First-principles data

Compound  Symmetry  Method  Remark  Computed widest gap near the Fermi level [eV]
CsSbCl6  R-3  N12-SX  doubtful  3.413